Relaxed structures from a DFT study of Al(CH3)2Cl adsorbed on Al/Ni-terminated NiAl(110) precovered with 3.2 PF3 per nm²

They can include metastable forms and reference structures, such as a clean host or a free molecule. Learned potentials proposed many of the starting structures, and made any amorphous part.

A slab (Al33C2ClF9H6Ni32P3), relaxed in rev-vdW-DF2 with the first 32 atoms held:
86
Lattice="9.9787 0 0 -3.3262 9.408 0 0 0 27.5" pbc="T T F"
Ni 0 0 6
Al 2.495 0 6
Ni 4.989 0 6
Al 7.484 0 6
Al -0.832 2.352 6
Ni 1.663 2.352 6
Al 4.158 2.352 6
Ni 6.652 2.352 6
Ni -1.663 4.704 6
Al 0.832 4.704 6
Ni 3.326 4.704 6
Al 5.821 4.704 6
Al -2.495 7.056 6
Ni 0 7.056 6
Al 2.495 7.056 6
Ni 4.989 7.056 6
Al 0.832 1.176 8.037
Ni 3.326 1.176 8.037
Al 5.821 1.176 8.037
Ni 8.316 1.176 8.037
Ni 0 3.528 8.037
Al 2.495 3.528 8.037
Ni 4.989 3.528 8.037
Al 7.484 3.528 8.037
Al -0.832 5.88 8.037
Ni 1.663 5.88 8.037
Al 4.158 5.88 8.037
Ni 6.653 5.88 8.037
Ni -1.663 8.232 8.037
Al 0.832 8.232 8.037
Ni 3.326 8.232 8.037
Al 5.821 8.232 8.037
Ni 5.001 0.002 10.003
Ni 1.667 2.367 10.008
Al 4.167 2.362 10.026
Al 5.816 4.681 10.035
Ni 8.314 4.681 10.015
Ni 0.014 0.011 10.104
Al 7.512 0.014 10.063
Ni 6.672 2.336 10.06
Al 9.134 2.329 10.073
Al 0.849 4.729 10.071
Ni 3.332 4.724 10.116
Al 2.476 7.029 10.081
Ni 4.968 7.019 10.071
Al -2.48 7.076 10.059
Ni 0.002 7.056 10.116
Al -0.839 9.39 10.062
Ni 3.344 1.192 11.93
Ni -0.011 3.537 11.938
Ni 6.638 5.848 11.916
Ni 3.345 8.237 11.924
Ni 5.021 3.518 12.001
Al 5.792 1.179 12.104
Al 0.863 1.25 12.08
Al 2.517 3.495 12.117
Al -0.904 5.85 12.076
Al 5.835 8.183 12.061
Al 0.895 8.277 12.082
Ni 8.338 1.145 12.23
Al 7.47 3.527 12.169
Ni 1.613 5.875 12.229
Ni -1.641 8.264 12.219
Al 4.162 5.867 12.313
P 8.237 0.886 14.292
P 1.332 5.747 14.297
P -1.472 8.573 14.272
Al 5.424 3.788 14.476
Cl 4.583 5.991 14.637
H 8.131 3.943 14.796
F -0.177 5.766 14.826
F 1.358 0.542 14.897
F 5.356 8.909 14.935
F 6.834 0.959 15.036
F -0.04 8.612 14.957
H 3.195 2.509 15.058
F 1.758 4.453 15.098
F 9.041 1.805 15.288
C 7.188 4.128 15.327
F 1.872 6.818 15.318
F -2.171 7.626 15.32
C 4.18 2.662 15.515
H 7.201 5.192 15.606
H 4.625 1.669 15.681
H 7.225 3.528 16.252
H 4.028 3.131 16.503

A slab (Al33C2ClF9H6Ni32P3), relaxed in rev-vdW-DF2 with the first 32 atoms held:
86
Lattice="9.9787 0 0 -3.3262 9.408 0 0 0 27.5" pbc="T T F"
Ni 0 0 6
Al 2.495 0 6
Ni 4.989 0 6
Al 7.484 0 6
Al -0.832 2.352 6
Ni 1.663 2.352 6
Al 4.158 2.352 6
Ni 6.652 2.352 6
Ni -1.663 4.704 6
Al 0.832 4.704 6
Ni 3.326 4.704 6
Al 5.821 4.704 6
Al -2.495 7.056 6
Ni 0 7.056 6
Al 2.495 7.056 6
Ni 4.989 7.056 6
Al 0.832 1.176 8.037
Ni 3.326 1.176 8.037
Al 5.821 1.176 8.037
Ni 8.316 1.176 8.037
Ni 0 3.528 8.037
Al 2.495 3.528 8.037
Ni 4.989 3.528 8.037
Al 7.484 3.528 8.037
Al -0.832 5.88 8.037
Ni 1.663 5.88 8.037
Al 4.158 5.88 8.037
Ni 6.653 5.88 8.037
Ni -1.663 8.232 8.037
Al 0.832 8.232 8.037
Ni 3.326 8.232 8.037
Al 5.821 8.232 8.037
Al 2.489 0.011 10.023
Ni 4.992 0.011 10.037
Ni 9.953 0.007 10.004
Ni 6.638 2.362 10.037
Ni 3.326 4.7 10.048
Al 7.474 7.066 10.039
Al -0.832 2.381 10.065
Ni 1.645 2.369 10.055
Al 4.157 2.379 10.082
Ni -1.653 4.72 10.088
Al 0.808 4.69 10.098
Al 5.802 4.695 10.075
Ni -0.027 7.035 10.09
Al 2.497 7.08 10.067
Ni 4.972 7.067 10.056
Al 4.131 9.389 10.068
Ni 8.286 1.181 11.918
Ni 1.67 5.902 11.936
Ni 6.664 5.919 11.941
Ni 3.299 1.176 11.955
Ni -1.694 8.276 11.99
Al 0.823 1.133 12.073
Al 5.803 1.191 12.08
Al 2.456 3.542 12.108
Al 7.447 3.542 12.071
Al 4.154 5.894 12.084
Al 5.848 8.249 12.137
Al 0.794 8.264 12.069
Ni -0.046 3.478 12.249
Ni 4.958 3.547 12.271
Al -0.845 5.926 12.304
Ni 3.312 8.251 12.25
P -0.24 3.158 14.301
P 3.276 8.241 14.326
P 4.999 3.554 14.351
Al -1.673 8.389 14.539
Cl -0.268 6.455 14.582
H 3.483 0.86 14.773
F -0.267 1.662 14.846
F 5.601 2.304 15.119
F 8.441 3.628 15.08
F 5.801 4.664 15.132
F 3.658 6.92 15.116
F 1.943 8.543 15.115
F 4.18 9.257 15.126
F 3.653 3.674 15.17
H 6.138 7.009 15.209
F 0.831 3.696 15.327
C 2.685 0.43 15.39
H 2.011 1.245 15.69
C 6.837 7.722 15.659
H 6.266 8.554 16.094
H 3.15 0.038 16.312
H 7.339 7.195 16.491

A slab (Al33C2ClF9H6Ni32P3), relaxed in rev-vdW-DF2 with the first 32 atoms held:
86
Lattice="9.9787 0 0 -3.3262 9.408 0 0 0 27.5" pbc="T T F"
Ni 0 0 6
Al 2.495 0 6
Ni 4.989 0 6
Al 7.484 0 6
Al -0.832 2.352 6
Ni 1.663 2.352 6
Al 4.158 2.352 6
Ni 6.652 2.352 6
Ni -1.663 4.704 6
Al 0.832 4.704 6
Ni 3.326 4.704 6
Al 5.821 4.704 6
Al -2.495 7.056 6
Ni 0 7.056 6
Al 2.495 7.056 6
Ni 4.989 7.056 6
Al 0.832 1.176 8.037
Ni 3.326 1.176 8.037
Al 5.821 1.176 8.037
Ni 8.316 1.176 8.037
Ni 0 3.528 8.037
Al 2.495 3.528 8.037
Ni 4.989 3.528 8.037
Al 7.484 3.528 8.037
Al -0.832 5.88 8.037
Ni 1.663 5.88 8.037
Al 4.158 5.88 8.037
Ni 6.653 5.88 8.037
Ni -1.663 8.232 8.037
Al 0.832 8.232 8.037
Ni 3.326 8.232 8.037
Al 5.821 8.232 8.037
Ni 0.013 0.021 10.048
Al 4.146 2.337 10.008
Ni 6.641 2.345 10.014
Ni 1.659 2.368 10.043
Ni 3.311 4.688 10.016
Ni -0.01 7.065 10.021
Al -0.822 2.391 10.071
Ni -1.664 4.726 10.098
Al 0.806 4.691 10.076
Al 5.825 4.727 10.072
Al 2.502 7.074 10.063
Ni 4.972 7.059 10.116
Al 7.469 7.076 10.119
Al -0.85 9.4 10.078
Ni 1.671 9.398 10.059
Al 4.144 9.39 10.071
Ni 3.332 1.217 11.945
Ni 8.306 1.193 11.928
Ni 1.648 5.898 11.931
Ni 4.941 3.472 11.971
Al 0.806 1.249 12.095
Al 5.814 1.196 12.118
Al 2.502 3.545 12.14
Al 7.427 3.493 12.086
Al 4.118 5.817 12.105
Ni 6.624 5.874 12.108
Al -0.843 5.959 12.084
Al 0.813 8.244 12.066
Al 5.817 8.291 12.088
Ni 3.326 8.209 12.248
Ni -0.059 3.612 12.272
Ni -1.674 8.326 12.286
P -0.04 3.836 14.338
P 3.153 8.106 14.322
Cl 5.961 5.74 14.417
P -1.6 8.473 14.362
Al 5.177 3.486 14.472
H 7.478 2.008 14.735
F 2.52 0.259 15.031
F 1.006 4.81 15.007
F 1.899 8.794 15.021
F -1.294 4.402 15.116
F 3.004 6.719 15.061
F -0.945 7.304 15.205
F -2.921 8.627 15.214
C 6.607 2.378 15.292
F 0.222 2.572 15.255
F 4.268 8.711 15.257
H 2.923 2.718 15.528
H 6.071 1.505 15.699
C 3.669 3.5 15.733
H 3.151 4.458 15.832
H 6.975 2.957 16.156
H 4.122 3.26 16.712

A slab (Al33C2ClF9H6Ni32P3), relaxed in rev-vdW-DF2 with the first 32 atoms held:
86
Lattice="9.9787 0 0 -3.3262 9.408 0 0 0 27.5" pbc="T T F"
Ni 0 0 6
Al 2.495 0 6
Ni 4.989 0 6
Al 7.484 0 6
Al -0.832 2.352 6
Ni 1.663 2.352 6
Al 4.158 2.352 6
Ni 6.652 2.352 6
Ni -1.663 4.704 6
Al 0.832 4.704 6
Ni 3.326 4.704 6
Al 5.821 4.704 6
Al -2.495 7.056 6
Ni 0 7.056 6
Al 2.495 7.056 6
Ni 4.989 7.056 6
Al 0.832 1.176 8.037
Ni 3.326 1.176 8.037
Al 5.821 1.176 8.037
Ni 8.316 1.176 8.037
Ni 0 3.528 8.037
Al 2.495 3.528 8.037
Ni 4.989 3.528 8.037
Al 7.484 3.528 8.037
Al -0.832 5.88 8.037
Ni 1.663 5.88 8.037
Al 4.158 5.88 8.037
Ni 6.653 5.88 8.037
Ni -1.663 8.232 8.037
Al 0.832 8.232 8.037
Ni 3.326 8.232 8.037
Al 5.821 8.232 8.037
Ni 5 0.002 10.003
Ni 1.667 2.367 10.008
Al 4.167 2.363 10.027
Al 5.816 4.681 10.034
Ni 8.314 4.681 10.015
Ni 0.013 0.011 10.104
Al 7.512 0.014 10.063
Ni 6.672 2.336 10.06
Al 9.134 2.329 10.073
Al 0.849 4.729 10.071
Ni 3.332 4.725 10.116
Al 2.476 7.029 10.082
Ni 4.967 7.018 10.071
Al -2.481 7.076 10.059
Ni 0.001 7.056 10.116
Al -0.839 9.39 10.062
Ni 3.343 1.192 11.929
Ni -0.01 3.537 11.938
Ni 6.637 5.848 11.917
Ni 3.344 8.237 11.924
Ni 5.021 3.52 12.003
Al 0.863 1.25 12.08
Al 5.792 1.18 12.104
Al 2.517 3.495 12.116
Al -0.905 5.85 12.076
Al 5.834 8.183 12.061
Al 0.894 8.278 12.083
Ni 8.337 1.145 12.23
Al 7.471 3.527 12.168
Ni 1.611 5.875 12.229
Ni -1.643 8.263 12.219
Al 4.161 5.868 12.314
P 8.236 0.891 14.292
P 1.327 5.746 14.297
P -1.477 8.568 14.272
Al 5.419 3.791 14.482
Cl 4.579 5.996 14.638
H 8.116 3.965 14.829
F -0.183 5.764 14.824
F 1.351 0.536 14.899
F 5.354 8.917 14.94
F 6.833 0.967 15.036
H 3.179 2.515 15.032
F -0.048 8.606 14.96
F 1.752 4.452 15.099
F 9.04 1.815 15.283
F 1.866 6.817 15.319
F -2.179 7.619 15.316
C 7.17 4.127 15.36
C 4.162 2.656 15.496
H 4.604 1.659 15.646
H 7.169 5.184 15.666
H 7.207 3.506 16.271
H 4.007 3.108 16.492

A slab (Al33C2ClF9H6Ni32P3), relaxed in rev-vdW-DF2 with the first 32 atoms held:
86
Lattice="9.9787 0 0 -3.3262 9.408 0 0 0 27.5" pbc="T T F"
Ni 0 0 6
Al 2.495 0 6
Ni 4.989 0 6
Al 7.484 0 6
Al -0.832 2.352 6
Ni 1.663 2.352 6
Al 4.158 2.352 6
Ni 6.652 2.352 6
Ni -1.663 4.704 6
Al 0.832 4.704 6
Ni 3.326 4.704 6
Al 5.821 4.704 6
Al -2.495 7.056 6
Ni 0 7.056 6
Al 2.495 7.056 6
Ni 4.989 7.056 6
Al 0.832 1.176 8.037
Ni 3.326 1.176 8.037
Al 5.821 1.176 8.037
Ni 8.316 1.176 8.037
Ni 0 3.528 8.037
Al 2.495 3.528 8.037
Ni 4.989 3.528 8.037
Al 7.484 3.528 8.037
Al -0.832 5.88 8.037
Ni 1.663 5.88 8.037
Al 4.158 5.88 8.037
Ni 6.653 5.88 8.037
Ni -1.663 8.232 8.037
Al 0.832 8.232 8.037
Ni 3.326 8.232 8.037
Al 5.821 8.232 8.037
Ni 5.006 0.002 10.043
Al 4.148 2.335 10.008
Ni 6.643 2.332 10.016
Ni 3.324 4.691 10.014
Ni 0.015 7.074 10.048
Ni -3.314 9.401 10.021
Al -0.817 2.364 10.062
Ni 1.651 2.356 10.059
Ni -1.653 4.688 10.116
Al 0.82 4.685 10.071
Al 5.842 4.715 10.072
Al -2.471 7.048 10.12
Al 2.529 7.078 10.072
Ni 5.011 7.061 10.098
Al -0.833 9.388 10.078
Al 4.155 9.379 10.076
Ni 3.364 1.195 11.946
Ni 8.339 1.167 11.93
Ni 1.683 5.876 11.928
Ni 4.954 3.464 11.97
Al 0.85 1.162 12.066
Al 5.835 1.188 12.14
Al 2.517 3.527 12.118
Al 7.439 3.468 12.102
Al 4.144 5.814 12.086
Ni 6.656 5.849 12.11
Al -0.775 5.896 12.089
Al 0.909 8.232 12.095
Al 5.9 8.247 12.084
Ni -0.021 3.52 12.248
Ni 3.426 8.204 12.272
Ni -1.57 8.253 12.285
P -0.062 3.324 14.321
P 3.632 8.295 14.339
Cl 6.749 5.19 14.42
P -1.457 8.372 14.362
Al 4.893 3.691 14.472
H 2.724 5.355 14.739
F 2.727 0.113 15.03
F 7.542 0.191 15.006
F 0.999 2.367 15.022
F 8.655 2.728 15.06
F 4.57 7.291 15.117
F -0.868 7.18 15.214
F -2.778 8.596 15.204
F 0.141 4.577 15.255
C 3.365 4.657 15.294
F 2.35 8.134 15.254
H 4.897 1.323 15.549
C 5.416 2.276 15.732
H 2.725 3.856 15.696
H 6.489 2.08 15.804
H 3.785 5.195 16.16
H 5.075 2.642 16.717

A slab (Al33C2ClF9H6Ni32P3), relaxed in rev-vdW-DF2 with the first 32 atoms held:
86
Lattice="9.9787 0 0 -3.3262 9.408 0 0 0 27.5" pbc="T T F"
Ni 0 0 6
Al 2.495 0 6
Ni 4.989 0 6
Al 7.484 0 6
Al -0.832 2.352 6
Ni 1.663 2.352 6
Al 4.158 2.352 6
Ni 6.652 2.352 6
Ni -1.663 4.704 6
Al 0.832 4.704 6
Ni 3.326 4.704 6
Al 5.821 4.704 6
Al -2.495 7.056 6
Ni 0 7.056 6
Al 2.495 7.056 6
Ni 4.989 7.056 6
Al 0.832 1.176 8.037
Ni 3.326 1.176 8.037
Al 5.821 1.176 8.037
Ni 8.316 1.176 8.037
Ni 0 3.528 8.037
Al 2.495 3.528 8.037
Ni 4.989 3.528 8.037
Al 7.484 3.528 8.037
Al -0.832 5.88 8.037
Ni 1.663 5.88 8.037
Al 4.158 5.88 8.037
Ni 6.653 5.88 8.037
Ni -1.663 8.232 8.037
Al 0.832 8.232 8.037
Ni 3.326 8.232 8.037
Al 5.821 8.232 8.037
Al 2.498 0.004 10.035
Al 4.157 2.348 10.037
Ni 1.652 2.36 10.019
Ni 8.311 4.707 10.046
Ni 1.675 9.397 10.021
Al 7.499 0.019 10.082
Ni 9.971 0.014 10.058
Ni 6.66 2.341 10.058
Al 9.134 2.334 10.08
Al 0.846 4.725 10.079
Ni 3.315 4.704 10.057
Al 5.83 4.718 10.083
Al 2.482 7.035 10.085
Ni 4.993 7.05 10.053
Al 7.473 7.045 10.08
Ni 0.011 7.053 10.051
Ni 0.003 3.534 11.942
Ni 3.33 1.171 11.974
Ni 4.972 3.499 11.955
Ni 3.329 8.233 11.95
Ni -1.638 8.268 11.952
Al 0.874 1.184 12.139
Al 5.782 1.167 12.136
Al 2.507 3.479 12.136
Al 7.48 3.526 12.088
Al -0.842 5.893 12.078
Al 4.148 5.873 12.097
Al 5.828 8.236 12.088
Al 0.827 8.265 12.137
Ni 8.323 1.181 12.252
Ni 1.656 5.869 12.261
Ni 6.647 5.887 12.266
P 8.308 1.167 14.339
P 1.563 5.777 14.329
P 6.627 5.877 14.352
F 6.978 1.533 15.106
F -0.694 2.112 15.146
F 7.13 4.595 15.134
F 0.2 5.413 15.057
F 5.259 6.058 15.13
F 5.316 9.235 15.11
F 2.488 4.807 15.168
F 7.463 6.947 15.16
F 1.864 7.102 15.201
H 4.028 0.855 15.252
H -0.73 9.196 15.253
C 3.324 0.308 15.899
H 2.76 1.064 16.473
Al 0.898 8.479 17.12
H -0.84 6.611 17.483
Cl 2.855 9.019 17.774
C 0.065 6.956 18.004
H 0.759 6.106 18.091
H -0.23 7.227 19.031

A slab (Al32F9Ni32P3), relaxed in rev-vdW-DF2 with the first 32 atoms held:
76
Lattice="9.9787 0 0 -3.3262 9.408 0 0 0 27.5" pbc="T T F"
Ni 0 0 6
Al 2.495 0 6
Ni 4.989 0 6
Al 7.484 0 6
Al -0.832 2.352 6
Ni 1.663 2.352 6
Al 4.158 2.352 6
Ni 6.652 2.352 6
Ni -1.663 4.704 6
Al 0.832 4.704 6
Ni 3.326 4.704 6
Al 5.821 4.704 6
Al -2.495 7.056 6
Ni 0 7.056 6
Al 2.495 7.056 6
Ni 4.989 7.056 6
Al 0.832 1.176 8.037
Ni 3.326 1.176 8.037
Al 5.821 1.176 8.037
Ni 8.316 1.176 8.037
Ni 0 3.528 8.037
Al 2.495 3.528 8.037
Ni 4.989 3.528 8.037
Al 7.484 3.528 8.037
Al -0.832 5.88 8.037
Ni 1.663 5.88 8.037
Al 4.158 5.88 8.037
Ni 6.653 5.88 8.037
Ni -1.663 8.232 8.037
Al 0.832 8.232 8.037
Ni 3.326 8.232 8.037
Al 5.821 8.232 8.037
Ni 9.966 0.007 10.021
Ni 6.646 2.355 10.049
Ni 3.331 4.699 10.049
Ni 0.011 7.046 10.021
Al -2.493 7.059 10.035
Al -0.834 9.404 10.036
Al -0.818 2.373 10.08
Ni 1.65 2.353 10.056
Al 4.167 2.366 10.081
Ni -1.65 4.702 10.057
Al 0.819 4.685 10.083
Al 5.813 4.693 10.08
Al 2.51 7.076 10.08
Ni 4.983 7.068 10.057
Ni 1.669 9.396 10.056
Al 4.144 9.39 10.083
Ni 8.319 1.183 11.945
Ni 1.669 5.886 11.945
Ni 3.307 1.148 11.953
Ni 6.677 5.915 11.953
Ni -1.665 8.229 11.974
Al 0.841 1.13 12.134
Al 5.817 1.168 12.087
Al 2.488 3.522 12.087
Al 7.48 3.537 12.085
Al -0.837 5.918 12.142
Al 4.167 5.88 12.085
Al 0.785 8.225 12.135
Al 5.859 8.239 12.142
Ni 0 3.526 12.257
Ni 4.989 3.529 12.261
Ni 3.324 8.232 12.257
P -0.031 3.483 14.339
P 4.961 3.49 14.343
P 3.297 8.191 14.339
F 5.517 2.22 15.116
F 0.689 2.309 15.123
F 8.559 3.397 15.104
F 3.579 3.592 15.116
F 3.683 6.856 15.106
F 1.95 8.477 15.124
F 5.737 4.585 15.175
F 0.575 4.683 15.172
F 4.224 9.166 15.17
